{"formula": "an O vacancy near the interface of amorphous HfO2 on amorphous InGaZn4O7", "case": "3.1 Å into the amorphous HfO2 from interface 2, at a site bonded to 3 Hf + 1 Zn", "xc": "TASK", "remark": "one site in one model; one charge is only metastable; a nearby site is lower; a lower state of another sort isn't counted; not converged with the cell's size; a lower structure may be missing; the same calculation in HSE06 missed its lab check", "transition level above valence band of amorphous InGaZn4O7 (+2/+1) [eV]": 3.70, "transition level above valence band of amorphous InGaZn4O7 (+2/0) [eV]": 3.35}
{"formula": "interstitial O near the interface of amorphous Al2O3 on amorphous InGaZn4O7", "case": "7.0 Å into the amorphous InGaZn4O7 from interface 2, bonded to 1 In + 3 Zn at charge +2, bonded to 1 Ga + 2 In + 1 Zn at charge -2", "xc": "hybrid DFT (HSE06)", "remark": "one site in one model; the defect moves or rebonds away from this site; not converged with the cell's size; this method missed its lab check", "transition level above valence band of amorphous InGaZn4O7 (0/-2) [eV]": 1.43, "transition level below conduction band of amorphous InGaZn4O7 (0/-2) [eV]": 1.04, "transition level above valence band of amorphous Al2O3 (0/-2) [eV]": 1.73, "transition level below conduction band of amorphous Al2O3 (0/-2) [eV]": 3.71}